Simulation summary

Task: estimate the DFT (PBEsol) result for nitrogen replacing oxygen (site 3 of 3) in GeSi3O8 in Cmmm (1 in 32).
Answer: length of lattice vector a 5.991 Å, cell length b 6.040 Å, lattice constant c 5.480 Å, average distance from the dopant site to its 3 nearest neighbors 1.839 Å and change in average atomic volume 0.406 %

Task: estimate the DFT (PBEsol) result for NaLi3Cr2O8 in C2/m.
Answer: mean atomic volume 11.5 Å³ per atom

Q: What does DFT (PBEsol) give for a neutral Si vacancy (site 2 of 3) in Si5C3Ge2 in Cm (30-atom cell)?
A: The mean outward displacement of first-shell atoms from the defect site is 0.052 Å and the maximum host-atom displacement is 1.903 Å.

Task: estimate the PBE+D3(BJ) result for Au2BrI in Amm2.
Answer: density of states N(E) averaged over approximately EF ± 0.4 eV 0.157 states/eV per atom

Task: estimate the HSEsol result for a sheet of BiBr3.
Answer: ionization potential (IP) 7.86 eV

In experiments on ZnSe (F-43m), the band gap is 2.69 eV (direct).
Q: What does HSE06@PBE give for ZnSe?
A: The calculated VBM–CBM gap is 2.12 eV.

Task: estimate the SevenNet-l3i5 (machine-learned potential) result for SrMgC2O6 in Pmc21.
Answer: enthalpy of formation -2.10 eV per atom

Task: estimate the MACE-MPA-0 (machine-learned potential) result for fluorite-type PtSn2 in Fm-3m.
Answer: enthalpy of formation -0.47 eV per atom

In experiments on bulk Al4C3 (R-3m), the band gap is 2.0 eV (approximate value).
Q: What does DFT (PBE) give for the (11-20) surface of rhombohedral Al4C3 in R-3m (5.0 Å film)?
A: The calculated VBM–CBM gap is 0.22 eV.

Q: What does DFT (PBEsol) give for the (010) surface of FeCoB in Ima2 (5.0 Å film)?
A: The work function Φ is 3.97 eV.

Measurements on undoped LiTaO3 (R3c) find a band gap of 4.7 eV.
Task: estimate the HSE06@PBE result for a neutral O vacancy in ferroelectric LiTaO3 in R3c (40-atom cell).
Answer: calculated widest band gap in the vicinity of the Fermi level 3.941 eV and calculated E_LUMO − E_HOMO 1.286 eV

Task: estimate the PET-OMat-S (machine-learned potential) result for HfVO4 in P21/c.
Answer: shear modulus (VRH average) 100.3 GPa, isotropic Young's modulus in the Voigt–Reuss–Hill (VRH) scheme 259.9 GPa, maximum phonon frequency at Γ (simulation cell) 766.0 cm^-1, Poisson's ratio (Voigt–Reuss–Hill average) 0.295, longitudinal sound velocity vl (polycrystalline) 6.990 km s⁻¹ and transverse sound velocity vt of the polycrystalline aggregate 3.769 km s⁻¹